Simulation summary

Within PBEsol on HSE06 geometries, a pair made of substitutional P on the C site and substitutional Sc on the Si site in 4H-SiC (P6₃mc) (4H polytype, charge +1, spin 1/2, on the quasi-cubic site of C and the quasi-cubic site of Si, about Cs symmetry, nucleus: Si with 4 C at 1.86 to 1.88 Å, 1.86 Å from the atom with the most spin, mean of 2 alike) is found to have a spin density integrated over the atom's Voronoi cell of 0.006 electrons.

Zr on Ga's site in zinc-blende GaAs (F-43m) (charge 0, spin 1/2, about D2 symmetry, nucleus: Zr with 4 As at 2.61 Å, part of the defect and with the most spin) was studied in DD-PBE0 on HSE06 geometries, where its spin density integrated over the atom's Voronoi cell equals 0.681 electrons.

Substitutional Ge on the P site in zinc-blende InP (charge 0, spin 1/2, about C1 symmetry, nucleus: P with 4 In at 2.56 to 2.58 Å, 4.19 Å from the atom with the most spin) was studied in PBEsol on HSE06 geometries (remark: sensitive to the k-mesh), where its spin density integrated over the atom's Voronoi cell equals 0.058 electrons.

Within HSE06, a pair made of substitutional Mn on the Ga site and a H interstitial in hexagonal GaN (charge 0, spin 5/2, about C3v symmetry, nucleus: Mn with 1 H at 1.90 Å and 4 N at 2.00 to 2.46 Å, part of the defect and with the most spin) is found to have a spin density integrated over the atom's Voronoi cell of 4.414 electrons, a l = 0 projected spin population in the atom's PAW sphere of 0.049 electrons, a l = 1 component of the spin population in the atom's PAW sphere of 0.066 electrons and a d-projected spin magnetization within the atom's PAW sphere of 4.230 electrons.

A pair made of substitutional F on the O site and substitutional Sc on the Hf site in orthorhombic HfO₂ (Pca2₁) (charge -1, spin 1/2, on the O site with 3 Hf at a mean 2.10 Å, about C1 symmetry, nucleus: Hf with 7 O at 2.06 to 2.25 Å, 3.44 Å from the atom with the most spin) was studied in HSE06 (remark: this charge is never the stable one; the electron may be partly the host's own), where its spin density integrated over the atom's Voronoi cell equals 0.061 electrons, its l = 1 component of the spin population in the atom's PAW sphere equals 0.001 electrons and its d-projected spin magnetization within the atom's PAW sphere equals 0.050 electrons.

Within DD-PBE0 on HSE06 geometries, a pair made of a substitutional Sn atom and a Cr interstitial in diamond cubic Si (Fd3̄m) (charge +1, spin 5/2, about C2v symmetry, nucleus: Si with 4 Si at 2.35 to 2.42 Å and 1 Cr at 2.74 Å, 2.74 Å from the atom with the most spin) is found to have a spin density integrated over the atom's Voronoi cell of 0.063 electrons.

N on P's site next to a vacancy of Ga in zinc-blende GaP (F-43m) (charge -1, spin 1, about C3v symmetry, nucleus: P with 4 Ga at 2.36 to 2.37 Å, 3.92 Å from the atom with the most spin, mean of 3 alike) was studied in HSE06, where its spin density integrated over the atom's Voronoi cell equals 0.030 electrons, its l = 0 projected spin population in the atom's PAW sphere equals 0.001 electrons and its l = 1 component of the spin population in the atom's PAW sphere equals 0.018 electrons.

Within r²SCAN on HSE06 geometries, a pair made of substitutional F on the O site and substitutional N on the O site in HfZrO₄ (Pc) (polar orthorhombic phase, Hf and Zr in alternate (001) planes, charge -1, spin 1/2, on the O site with 1 Hf and 2 Zr at a mean 2.11 Å and the O site with 2 Hf and 2 Zr at a mean 2.19 Å, about C1 symmetry, nucleus: Zr with 6 O at 2.11 to 2.41 Å and 1 F at 2.17 Å, with the most spin) is found to have a spin density integrated over the atom's Voronoi cell of 0.399 electrons.